Simulation summary

Compound  Space group  Case  Functional  Remark  Result
hexagonal YAuSi  #187  (11-20) surface, 4.3 Å thick  GGA-PBEsol  -  surface energy per unit area 1.59 J m⁻²
trigonal SrCaZn2Si2  #164  neutral silicon vacancy (V_Si), 24-atom supercell  GGA-PBEsol  -  near-Fermi-level density of states (DOS, window half-width ≈ 0.4 eV) 0.394 states/eV per atom
monoclinic Sn3Se4  #12  (001) surface, 12.4 Å thick  HISS  -  computed bandgap energy 0.34 eV
Y2Zn6Ge3  P-62m  -  r²SCAN  -  lattice parameter a 7.526 Å; c 3.990 Å; density 6.684 g/cm^3; average nearest-neighbor distance 2.578 Å; closest atom–atom distance 2.463 Å
cubic UNiPt4  #216  -  r²SCAN-L  -  computed bandgap energy 0.00 eV
YInV2O8  I-4m2  (100) surface, 10.5 Å film  HISS  -  computed smallest valence-to-conduction band gap at the same k-point 5.028 eV
monoclinic Rb2CdSbH  #11  aluminum dopant on a cadmium site (Al_Cd), 1-in-6 replacement  r²SCAN+D3(BJ)  -  computed largest eigenvalue gap in the neighborhood of the Fermi level 0.895 eV; computed gap between the highest occupied and lowest unoccupied levels 0.895 eV
rhombohedral Sr2Rh3Sn  #166  calcium dopant on a strontium site (Ca_Sr), 1-in-8 replacement  r²SCAN  -  lattice parameter a 5.776 Å; c 12.71 Å; average of the 16 shortest interatomic distances from the doping site 3.279 Å; relative change in mean atomic volume -0.823 %
orthorhombic CsRbPdSe2  #44  (010) surface, 11.4 Å thick  TM  -  CBM depth below vacuum 3.49 eV
rhombohedral Rb4SSe  #166  (11-20) surface, 8.3 Å thick  PBEsol+D3  -  CBM depth below vacuum 2.02 eV
tetragonal ThP2S6  #84  -  HSE  -  lattice parameter a 7.069 Å; c 9.876 Å
monoclinic In5Al3As2Sb6  #6  tellurium dopant on an arsenic site (Te_As) (next to 3 Al and 1 In), 1-in-4 replacement  r²SCAN+rVV10  doubtful  substitutional energy 0.61 eV